[binary-encounter-Bethe (BEB) theory on G0W0 levels//ωB97X-D3(BJ)] gaseous ZrCl4, name: zirconium tetrachloride (remark: not checked against measurements): total electron-impact ionization cross section at 200 eV = 12.8 Å², total electron-impact ionization cross section at 500 eV = 7.38 Å², total electron-impact ionization cross section at 1000 eV = 4.43 Å²